Calculated properties

[r2SCAN on HSE06 geometries] alpha-quartz SiO₂, pair made of substitutional fluorine on the oxygen site and substitutional boron on the silicon site, charge -1, spin 1/2, about C1 symmetry, nucleus: O with 2 Si at 1.61 Å, 3.91 Å from the atom with the most spin (remark: this charge is never the stable one): quadrupole coupling eQVzz/h of ¹⁷O = -5.10 MHz, net spin on the atom (in its Voronoi cell) = 0.004 electrons
[HSE06 hybrid DFT] α-Al₂O₃, pair made of an aluminum vacancy defect and substitutional carbon on the aluminum site, charge 0, spin 1, about C1 symmetry, nucleus: O with 4 Al at 1.85 to 2.07 Å, 2.45 Å from the atom with the most spin (remark: the ground state is unsure; the sign means little, as η is near 1): quadrupole coupling eQVzz/h of ¹⁷O = 0.78 MHz, field-gradient asymmetry η = 0.97
[r2SCAN on HSE06 geometries] cubic Y₂O₃ [Ia3̄], oxygen vacancy defect, charge +1, spin 1/2, about C1 symmetry, nucleus: O with 4 Y at 2.24 to 2.34 Å, 2.31 Å from the atom with the most spin: quadrupole coupling eQVzz/h of ¹⁷O = -1.05 MHz, net spin on the atom (in its Voronoi cell) = 0.032 electrons
[r2SCAN on HSE06 geometries] alpha-quartz GeO₂, oxygen vacancy defect, charge +1, spin 1/2, about C1 symmetry, nucleus: O with 2 Ge at 1.74 to 1.75 Å, 3.33 Å from the atom with the most spin (remark: this charge is never the stable one): quadrupole coupling eQVzz/h of ¹⁷O = -7.25 MHz, net spin on the atom (in its Voronoi cell) = 0.013 electrons
[r2SCAN on HSE06 geometries] bixbyite In₂O₃, substitutional yttrium on the indium site, charge +1, spin 1/2, on the In site with 6 O at a mean 2.19 Å, about C2 symmetry, nucleus: O with 3 In at 2.15 to 2.26 Å, with the most spin, mean of 2 alike: quadrupole coupling eQVzz/h of ¹⁷O = -6.35 MHz, net spin on the atom (in its Voronoi cell) = 0.418 electrons
[r2SCAN on HSE06 geometries] baddeleyite-type HfO₂, substitutional silicon on the hafnium site, charge -1, spin 1/2, about C1 symmetry, nucleus: O with 3 Hf at 2.07 to 2.13 Å, 2.76 Å from the atom with the most spin: quadrupole coupling eQVzz/h of ¹⁷O = 0.89 MHz, net spin on the atom (in its Voronoi cell) = 0.050 electrons
[r2SCAN on HSE06 geometries] β-Ga₂O₃, substitutional nitrogen on the oxygen site, charge 0, spin 1/2, on the O site with 3 Ga at a mean 1.87 Å, about Cs symmetry, nucleus: O with 3 Ga at 1.84 to 1.95 Å, 2.95 Å from the atom with the most spin: quadrupole coupling eQVzz/h of ¹⁷O = 6.06 MHz, net spin on the atom (in its Voronoi cell) = 0.028 electrons
[PBEsol on HSE06 geometries] HfSiO4 [I41/amd], F on O's site, charge 0, spin 1/2, about Cs symmetry, nucleus: O with 1 Si at 1.62 Å and 2 Hf at 2.10 to 2.30 Å, 1.62 Å from the atom with the most spin, mean of 2 alike (remark: this charge is never the stable one; the sign means little, as η is near 1): quadrupole coupling eQVzz/h of ¹⁷O = 2.67 MHz